First-principles data

We ran PBEsol on cubic MgO2 (Pa-3, cubic) and found that its polycrystalline Poisson's ratio ν (Hill average) is 0.238, its polycrystalline longitudinal sound velocity is 8.725 km s⁻¹, its S-wave velocity of the polycrystalline material is 5.113 km s⁻¹ and its ΘD (elastic) is 797.5 K.
When cubic LiNiH3 (Pm-3m, cubic) is calculated with PBEsol, the polycrystalline Poisson's ratio ν (Hill average) is 0.244, the polycrystalline longitudinal sound velocity is 7.240 km s⁻¹, the S-wave velocity of the polycrystalline material is 4.211 km s⁻¹ and the ΘD (elastic) is 741.0 K.